Calculated properties

formula	system	theory	remark	nuclear quadrupole coupling constant C_Q of ⁶⁷Zn [MHz]
low-density a-InGaZnO4 (ρ = 5.53 g/cm³)	Zn atom (bonded to 5 O; to 4 O without the defect; 3.54 Å from the defect) at an O vacancy (charge +2; the missing O was bonded to 3 In and 1 Ga; nearest metals Ga at 2.1 Å, In at 2.4 Å, In at 2.4 Å, In at 2.6 Å and In at 3.1 Å)	LAK on r²SCAN geometries	such values missed their lab check; a learned potential made the glass	-26.7